Calculations on monoclinic Pb3S4SeSn3Te (#8) with MS-B86bl (remark: doubtful: it includes the strain energy of another functional's geometry) yield a mixing energy relative to Pb3Sn3S4Se2 and Pb3Sn3S4Te2 in the P3m1 structure of 3.707 meV/atom.